Computed values

Crystal; Space group; Case; Theory; Remark; Result
tetragonal SrHfO3; I4/mcm; -1.5% uniaxial strain along [110]; GLLB-SC; doubtful; hole eff. mass (directional harmonic avg.) 2.947 m_0
ordered MgHf0.5Zr0.5RhGa; Fmm2, no. 42; -; HSE; doubtful: it includes the strain energy of another functional's geometry; E_form -0.62 eV atom⁻¹